{"compound": "Ga₃AlSbAs₃", "space_group": "Pmm2, #25", "method": "r²SCAN", "density [g/cm3]": 4.977, "average nearest-neighbour interatomic distance [Å]": 2.491, "lattice constant a [Å]": 4.095, "cell length b [Å]": 4.096, "c-axis length [Å]": 11.59, "average of the 4 shortest interatomic distances from the Sb site [Å]": 2.609}
{"compound": "BZO", "space_group": "R3̄, #148", "method": "r²SCAN", "density [g/cm3]": 5.605, "average nearest-neighbour interatomic distance [Å]": 2.179, "lattice constant a [Å]": 5.767, "c-axis length [Å]": 17.07, "Ba–neighbour distance averaged over the 6 closest atoms [Å]": 2.712, "experimental value": "BaZrO3 (perovskite type, Pm-3m): density = 6.232 g/cm³ (X-ray cell volume)"}
{"compound": "HfZrN₂", "space_group": "Pmma, #51", "method": "r²SCAN", "density [g/cm3]": 10.44, "average nearest-neighbour interatomic distance [Å]": 2.280, "lattice constant a [Å]": 5.458, "cell length b [Å]": 3.164, "c-axis length [Å]": 5.482, "average of the 6 shortest interatomic distances from the Zr site [Å]": 2.280}
{"compound": "Nb₆RhGa", "space_group": "Pm3̄, #200", "method": "r²SCAN", "density [g/cm3]": 8.864, "average nearest-neighbour interatomic distance [Å]": 2.620, "lattice constant a [Å]": 5.152, "average of the 12 shortest interatomic distances from the Rh site [Å]": 2.871}
{"compound": "SrAl₂GaGe", "space_group": "Imm2, #44", "method": "r²SCAN", "density [g/cm3]": 4.309, "average nearest-neighbour interatomic distance [Å]": 2.725, "lattice constant a [Å]": 4.368, "cell length b [Å]": 4.765, "c-axis length [Å]": 10.51, "Al-site bond distance averaged over the first neighbor shell [Å]": 2.638}
{"compound": "ZrTiNbAu", "space_group": "P4mm, #99", "method": "r²SCAN", "density [g/cm3]": 9.623, "average nearest-neighbour interatomic distance [Å]": 2.849, "lattice constant a [Å]": 3.359, "c-axis length [Å]": 6.562, "average of the 14 shortest interatomic distances from the Zr site [Å]": 3.109}
{"compound": "Al₄PN₂Sb", "space_group": "Pm, #6", "method": "r²SCAN", "density [g/cm3]": 3.857, "average nearest-neighbour interatomic distance [Å]": 2.056, "lattice constant a [Å]": 4.830, "cell length b [Å]": 3.315, "c-axis length [Å]": 7.762, "angle between the a and c axes of the conventional cell [degrees]": 90.83}
{"compound": "Au₆P₃Te₂Se", "space_group": "Cm, #8", "method": "GGA-PBEsol", "density [g/cm3]": 11.18, "average nearest-neighbour interatomic distance [Å]": 2.520, "cell length b [Å]": 10.81, "c-axis length [Å]": 6.504, "angle between the a and c axes of the conventional cell [degrees]": 112.5, "P-site bond distance averaged over the first neighbor shell [Å]": 2.629}